Simulation summary

compound & space group & system & theory & result & experiment \\
\hline
Pt2MnSi & Pmmm & - & r2SCAN & maximum atomic magnetic moment μ$_{max}$ 4.14 μ_B; J$_{s}$ 0.00 T; magnitude of the spin polarization at the Fermi level 0.00 %; energy advantage of parallel spin alignment over the best alternative arrangement -5 meV per magnetic atom & - \\
wurtzite-stannite Cu$_{2}$MgS$_{4}$Si & - & - & HSE06 & magnetization M 0.00 μB per atom & - \\
Se$_{3}$Zr$_{2}$ & C2/m, monoclinic & (10-1) face & r2SCAN & E$_{surf}$ 0.48 J/m^2 & - \\
β-SiZr & - & - & r2SCAN & heat of formation -0.98 eV atom⁻¹ & SiZr (phase not stated): formation enthalpy -155 kJ/mol (298 K) \\